AlGaIn2Sb3As in P1, under biaxial strain of +2% in the (001) plane, other dimensions fixed | PBEsol | softest optical mode frequency at q = 0 (negative if unstable): 49.46 cm^-1
In2RhSc3 in P4/mmm | PBEsol | softest optical mode frequency at q = 0 (negative if unstable): 75.29 cm^-1
CdSiBr6 in R-3 | r2SCAN | softest optical mode frequency at q = 0 (negative if unstable): 47.95 cm^-1 | mean electronic dielectric constant ε∞: 4.753 | direction-averaged n(0): 2.180
zinc-blende SiGe, +1.2% [001]/[110] shear strain | Tersoff (force field) | softest optical mode frequency at q = 0 (negative if unstable): 443.3 cm^-1
Mn5S4Se in Cm, on the lattice of Cd5S4Se | PBEsol | softest optical mode frequency at q = 0 (negative if unstable): 65.98 cm^-1
Pd3Cu2Ge in Cmmm, -2% uniaxial strain along [010] | PET-MAD-S 1.6 (machine-learned potential) | softest optical mode frequency at q = 0 (negative if unstable): 90.36 cm^-1
purple plague (AuAl2) in Fm-3m, -1.2% biaxial strain in the (001) plane | EAM (force field) | softest optical mode frequency at q = 0 (negative if unstable): 158.0 cm^-1
AlZnAuTi in F-43m | PBEsol | softest optical mode frequency at q = 0 (negative if unstable): 102.2 cm^-1